MACE-MPA-0 (machine-learned potential) gives CV2 (space group P-3m1) (+1.5% biaxial strain in the (0001) plane) (remark: without LO-TO splitting) a highest Γ-point phonon frequency of 545 cm⁻¹.
LDA predicts that Cd2Sb2O5 (space group P-3m1) has a calculated energy band gap of 0.00 eV.